Simulation summary

Mg4P2Te in R-3m by r2SCAN+rVV10 -> theoretical band gap Eg 1.57 eV
Mn1 Ta1 Te4 in P-3m1 by r2SCAN+rVV10 -> theoretical band gap Eg 0.00 eV